Computed values

Q: What does r2SCAN give for Ni-doped Σ5 (310)[001] symmetric tilt grain boundary in fcc Cu (substituting for Cu, 1.24 solute atoms per nm²) (remark: the solute's site lies off the boundary plane)?
A: The nearest-neighbor Ni-Cu distance (shortest) is 2.42 angstrom, the q_Bader(Ni solute) is -0.08 e and the expansion normal to the boundary relative to the clean boundary is -0.01 angstrom.